DFT results

Compound, System, Method, Remark, Arrhenius Ea for molecular desorption at 250 °C [eV], "log10 of the pre-exponential for desorption of the adsorbed molecule without reaction, in s⁻¹, at 250 °C", log10(k_des/s⁻¹) for molecular desorption at 150 °C, log10(k_des/s⁻¹) for molecular desorption at 250 °C, log10(k_des/s⁻¹) for molecular desorption at 350 °C
"bare cubic TaN(100), distorted", "pentakis(dimethylamido)tantalum adsorbed on a full inhibitor layer of bis(dimethylamino)dimethylsilane (bound by SiMe2(NMe2)2 → SiC4H12N* + C2H6N*; 1.3 per nm²), less one molecule per cell,, 1.54 nm² surface unit cell", transition-state theory on r²SCAN+rVV10, not checked against measurements; its electronic state is in doubt; the ideal slab's distortion is peculiar to this cell; with estimated vibrations, 2.16, 22.5, -3.2, 1.7, 5.1